Computed values

- Sr3SiP4 (Pnma): r²SCAN rms displacement at 298 K (P, a) 0.096 Å, rms displacement at 298 K (P, b) 0.093 Å, rms displacement at 298 K (P, c) 0.100 Å
- KAg2FeV2O8 (P-3): r²SCAN+U rms displacement at 298 K (V, c) 0.086 Å, rms displacement at 298 K (V, perpendicular to c) 0.078 Å, rms displacement at 298 K (O, c) 0.129 Å, rms displacement at 298 K (O, perpendicular to c) 0.120 Å